DFT (r2SCAN) gives zinc dissolved at low concentration in Co₂FeAl (space group Fm-3m) (remark: it replaces Al; with a chemical potential of -1.12 eV for the replaced atom) an impurity solution energy relative to its pure element of 0.32 eV.
r2SCAN+rVV10 predicts that a dilute nitrogen atom occupying a selenium lattice site (NSe) in In₄As₃Se (space group I-42m) (remark: with a chemical potential of -1.31 eV for the replaced atom) has an impurity solution energy relative to its pure element of -0.63 eV.
DFT (r2SCAN) predicts that a dilute P solute in CrNiSi (space group Pnma) (remark: it replaces Si; with a chemical potential of -0.9 eV for the replaced atom) has an impurity solution energy relative to its pure element of -1.41 eV.
DFT (r2SCAN) predicts that a dilute S solute in Y2Ir2O7 (space group Fd-3m) (remark: it replaces Ir; with a chemical potential of -0.79 eV for the replaced atom) has an impurity solution energy relative to its pure element of 1.38 eV.